We ran PBEsol+D3(BJ) on CdTe5 (Pmna) (+1% uniaxial strain along [010], other dimensions held) and found that its near-Fermi-level density of states (DOS, window half-width ≈ 0.4 eV) is 0.512 states/eV per atom. We ran rev-vdW-DF2 on MnNbS4 (Amm2) (+1.6% biaxial strain in the (100) plane) (remark: doubtful) and found that its near-Fermi-level density of states (DOS, window half-width ≈ 0.4 eV) is 0.483 states/eV per atom and its strain energy is 4.278 meV atom⁻¹. We ran r2SCAN+rVV10 on Nb2W2Se7Te (Cm) (+3% biaxial strain in the (100) plane) (remark: doubtful) and found that its near-Fermi-level density of states (DOS, window half-width ≈ 0.4 eV) is 0.418 states/eV per atom. When PtNi3Si4 (Pm) (-1.6% biaxial strain in the (001) plane) is calculated with TPSS, the near-Fermi-level density of states (DOS, window half-width ≈ 0.4 eV) is 0.286 states/eV per atom. We ran r2SCAN meta-GGA on WTiRu2O8 (P2/m) (+0.75% uniaxial strain along [001]) and found that its near-Fermi-level density of states (DOS, window half-width ≈ 0.4 eV) is 0.514 states/eV per atom, its strain energy is 0.148 meV atom⁻¹ and its uniaxial normal stress (compression negative) is 0.933 GPa. When Te3MoO12 (Pmm2) is calculated with DFT (PBEsol), the near-Fermi-level density of states (DOS, window half-width ≈ 0.4 eV) is 0.150 states/eV per atom. When Mo5B6 (Cmmm) (-3% biaxial strain in the (001) plane) is calculated with r2SCAN meta-GGA, the near-Fermi-level density of states (DOS, window half-width ≈ 0.4 eV) is 0.402 states/eV per atom. We ran DFT (PBE) on Li2PbIn (I4/mmm) and found that its near-Fermi-level density of states (DOS, window half-width ≈ 0.4 eV) is 0.382 states/eV per atom and its total energy with respect to the P4/mmm configuration with 67% unlike-atom pairs is 3.468 meV atom⁻¹. When In2Al4N3Sb3 (P3m1) (at 6 GPa) is calculated with LAK, the near-Fermi-level density of states (DOS, window half-width ≈ 0.4 eV) is 0.239 states/eV per atom. When Cd5HgTe6 (C2/m) is calculated with revPBE (remark: doubtful), the near-Fermi-level density of states (DOS, window half-width ≈ 0.4 eV) is 0.200 states/eV per atom. We ran AM05 on WTi3O8 (C2/m) (+2% biaxial strain in the (001) plane) and found that its near-Fermi-level density of states (DOS, window half-width ≈ 0.4 eV) is 0.586 states/eV per atom. We ran vdW-DF-cx on Ag5CuSn6 (P-3m1) (-1.5% biaxial strain in the (0001) plane) and found that its near-Fermi-level density of states (DOS, window half-width ≈ 0.4 eV) is 0.355 states/eV per atom and its avg. in-plane stress (+ = tension) is -1.948 GPa. When WMoTe4 (Pm) (+3% shear strain between [010] and [001]) is calculated with DFT-LDA, the near-Fermi-level density of states (DOS, window half-width ≈ 0.4 eV) is 0.337 states/eV per atom. We ran DFT (PBEsol) on VO2 (Imma) (spins alternating (010) planes) and found that its near-Fermi-level density of states (DOS, window half-width ≈ 0.4 eV) is 0.705 states/eV per atom, its max. atomic spin moment ms is 0.385 Bohr magnetons and its total energy referenced to the ferromagnetically initialised calculation is 111.4 meV per V atom. When La3TiAl2O9 (Cmmm) (+1.6% biaxial strain in the (001) plane, other dimensions held) is calculated with WC, the near-Fermi-level density of states (DOS, window half-width ≈ 0.4 eV) is 0.251 states/eV per atom, the DOS spin polarization near EF is 45.33 % and the max. atomic spin moment ms is 0.665 Bohr magnetons. We ran DFT-LDA on TaTi2C2Si (P-6m2) and found that its near-Fermi-level density of states (DOS, window half-width ≈ 0.4 eV) is 0.356 states/eV per atom.